Calculated properties

Ca2O6SnZr (space group I4/m, #87) was studied in r2SCAN meta-GGA, where its formation enthalpy equals -3.0 eV/atom. GaInPt (space group F-43m, #216) was studied in r2SCAN meta-GGA, where its formation enthalpy equals -0.6 eV/atom. Within DFT (PBE), BaN2 (space group I4/mmm, #139) is found to have a formation enthalpy of -0.7 eV/atom. In the lab, BaN2 (C2/c) shows a formation enthalpy of -172 kJ/mol. GeN2Sr (space group P4/nmm, #129) was studied in AM05, where its formation enthalpy equals -0.6 eV/atom. GeO4Zr (space group P-4m2, #115) was studied in DFT (PBEsol) (remark: doubtful: it includes the strain energy of another functional's geometry), where its formation enthalpy equals -2.4 eV/atom. Hg3Ta (space group Pm-3m, #221) was studied in SevenNet-0 (machine-learned potential), where its formation enthalpy equals 0.4 eV/atom. CdIn2SnO6 (space group P-6m2) was studied in r2SCAN meta-GGA, where its formation enthalpy equals -1.5 eV/atom. Within PET-MAD-S 1.6 (machine-learned potential), C2Hf2NZr (space group I4mm, #107) is found to have a formation enthalpy of -1.4 eV/atom. RuSe4Sn (space group Cmmm, #65) was studied in DFT-LDA (remark: doubtful: it includes the strain energy of another functional's geometry), where its formation enthalpy equals 0.0 eV/atom. Within PET-MAD-S 1.6 (machine-learned potential), AgCuCl2 (space group R-3m) is found to have a formation enthalpy of -0.5 eV/atom. Within rev-vdW-DF2, Bi2Ni2S3Se3 (space group R3, #146) is found to have a formation enthalpy of -0.3 eV/atom. ZrTiNb4Si12 (space group P2) was studied in PET-MAD-S 1.6 (machine-learned potential), where its formation enthalpy equals -0.5 eV/atom. Pb2SSe (space group P4/mmm, #123) was studied in PET-OMat-S (machine-learned potential), where its formation enthalpy equals -0.5 eV/atom. CuK2P (space group Cmcm, #63) was studied in PET-OMat-S (machine-learned potential), where its formation enthalpy equals -0.3 eV/atom. Within DFT (PBE), Ge2La3N3O4 (space group Immm, #71) is found to have a formation enthalpy of -1.8 eV/atom. BaGe2O7Zr (space group Imma, #74) was studied in SevenNet-l3i5+D3(BJ) (machine-learned potential), where its formation enthalpy equals -2.3 eV/atom. AuCu2Sn (space group Ama2, #40) was studied in DFT (PBE) (remark: doubtful: it includes the strain energy of another functional's geometry), where its formation enthalpy equals 0.0 eV/atom. Fe4HfY (space group F-43m, #216) was studied in DFT (PBEsol), where its formation enthalpy equals -0.2 eV/atom. AgRb5Se3 (space group P-62m, #189) was studied in PET-MAD-S 1.6 (machine-learned potential), where its formation enthalpy equals -1.0 eV/atom. CN2NbW2 (space group Pm, #6) was studied in r2SCAN meta-GGA, where its formation enthalpy equals -0.5 eV/atom. Within PET-OMat-S (machine-learned potential), Cd2MgS5Zn2 (space group R3m, #160) is found to have a formation enthalpy of -0.8 eV/atom. cubic CaO3Sn was studied in DFT (PBEsol), where its formation enthalpy equals -2.0 eV/atom. Within DFT (PBE), La-123 (Ba2Cu3LaO7) is found to have a formation enthalpy of -1.8 eV/atom. WZ AlAs was studied in DFT (PBEsol), where its formation enthalpy equals -0.4 eV/atom. As measured, AlAs (cubic, F-43m) has a formation enthalpy of -116.3 kJ/mol, or -0.6027 eV/atom (298 K). BiO6TlW2 (space group Pmm2, #25) was studied in DFT (PBEsol), where its formation enthalpy equals -1.5 eV/atom. HfSn3Te8 (space group P2/m, #10) was studied in PBE+D3(BJ), where its formation enthalpy equals -0.3 eV/atom. MgO3Zn2 (space group P6_3mc, #186) was studied in DFT (PBEsol) (remark: doubtful: it includes the strain energy of another functional's geometry), where its formation enthalpy equals -1.8 eV/atom. CdCu2 (space group I4/mmm, #139) was studied in PET-MAD-S 1.6 (machine-learned potential), where its formation enthalpy equals 0.1 eV/atom. In the lab, CdCu2 (MgZn2 type (C14), P63/mmc) shows a formation enthalpy of -6.4 kJ/mol (298 K). TiSSe (space group P-3m1) was studied in PBE+D3(BJ), where its formation enthalpy equals -1.3 eV/atom. In3Al5Sb8 (space group Cm) was studied in r2SCAN meta-GGA (remark: doubtful: it includes the strain energy of another functional's geometry), where its formation enthalpy equals -0.2 eV/atom. Within r²SCAN+rVV10, PbZnTe2 (space group R-3m) (remark: doubtful: it includes the strain energy of another functional's geometry) is found to have a formation enthalpy of -0.3 eV/atom. Within r²SCAN+D3(BJ), MoO2 (space group P-3m1, #164) is found to have a formation enthalpy of -1.7 eV/atom. Measurements on MoO2 (P21/c) find a formation enthalpy of -139.5 kcal/mol (298 K).